Calculated properties

At the DFT-r2SCAN level, cubic MnGa (P2₁3) shows a lattice parameter a of 4.876 Å, a ρ of 7.144 g/cm^3 and a mean NN distance of 2.582 Å.

At the r2SCAN+D3(BJ) level, trigonal W₂Ti₂S₇Se (P3m1) ((0001) in-plane biaxial strain of +1.5%) shows a lattice parameter a of 3.303 Å, a c-axis length of 24.50 Å, a ρ of 5.501 g/cm^3, a mean NN distance of 2.436 Å, a shortest W–X distance (X in the first shell) of 2.436 Å and a maximum distance from W to its first-shell neighbors of 2.436 Å.